First-principles data

| Compound | Symmetry | System | Method | Remark | Result |
|---|---|---|---|---|---|
| GaAs(110) (initially clean) + 4.4 HF(ads) per nm² | - | surface unit cell of 1.35 nm² | r2SCAN+rVV10 | this method missed its lab check on level shifts | highest occupied energy level in the top half of the slab with respect to vacuum -6.22 eV; lowest unoccupied eigenvalue of the upper half of the slab, aligned to the vacuum level -4.65 eV |
| gas-phase reaction CoCp2 + Si(OH)(NH2)3 → Co(OSi(NH2)3)Cp + CpH | - | second reactant: a molecular model of a silanol on nitride; surface modeled: silicon nitride | r2SCAN-D4//ωB97X-D3(BJ) | not checked against measurements; the new group bends back onto the metal, which a surface may not allow; a ground state's spin is unsure | enthalpy of reaction at 298 K 90.7 kJ/mol |
| cubic AuIn2 intermetallic | Fm-3m, No. 225 | - | TASK | not checked against measurements | Sharvin conductance per unit area through the (001) plane 0.665 ×10¹⁵ S/m²; Sharvin conductance per unit area through the (110) plane 0.666 ×10¹⁵ S/m²; Sharvin conductance per unit area through the (111) plane 0.689 ×10¹⁵ S/m²; ballistic conductance per area, mean over all planes 0.674 ×10¹⁵ S/m² |
| the gas-phase dissociative ionization e⁻ + LaCl3(NCMe) → LaCl3⁺ + MeCN + 2 e⁻ | - | NCMe: acetonitrile | r2SCAN-D4//ωB97X-D3(BJ) | not checked against measurements | thermodynamic threshold energy at 0 K 10.99 eV |
| reaction [SnF2(OH)2(H2O)2] + HF ⇌ [SnF3(OH)(H2O)2] + H2O in aqueous solution | - | - | PBE0-D3(BJ)/SMD//B3LYP-D4 with 12 explicit outer waters | not checked against measurements, and ωB97M-V/SMD's mean absolute error on binding constants is 1.8 log units | log K value for the reaction at 25 °C 3.4 |
| amorphous Al2O3 with 7.2 OH per 100 Å² of surface | - | reaction O-H* + IiPr → O* and (IiPr·H)* (IiPr = 1,3-diisopropylimidazol-2-ylidene), 2.22 nm² supercell, gas pressure 10 Pa | transition-state theory on optB88-vdW//r2SCAN+rVV10 | r2SCAN+rVV10 missed its lab check on sticking probabilities; no saddle was found; one patch of a glass that a learned potential made; the path is probably at a poor site; the product can fall back, so it assumes a further step that takes 1 s; the slab has a lower form | common logarithm of the net per-site reaction rate in s⁻¹ at 150 °C, competition from other reactions ignored -1.2; common logarithm of the net per-site reaction rate in s⁻¹ at 250 °C, competition from other reactions ignored -0.9; common logarithm of the net per-site reaction rate in s⁻¹ at 350 °C, competition from other reactions ignored -0.7; common logarithm of the net per-site reaction rate in s⁻¹ at 450 °C, competition from other reactions ignored -0.8 |
| reaction CH3C(O)OOH + Si(SiH3)3(OSiH3) → CH3COOH + Si(SiH3)2(OSiH3)2 in aqueous solution | - | purely implicit solvation in pure water, undissociated molecules at 1 M | ωB97M-V/SMD//B3LYP-D4 | checked against only a few measurements | reaction free energy at 25 °C -520.6 kJ/mol; electronic energy change of the reaction -526.9 kJ/mol |
| the gas-phase dissociative ionization e⁻ + BCl(PH3) → B(PH3)⁺ + Cl + 2 e⁻ | - | - | PBE0-D3(BJ)//ωB97X-D3(BJ) | not checked against measurements; a ground state's spin is unsure; the neutral has a lower form | thermodynamic threshold energy at 0 K 11.66 eV |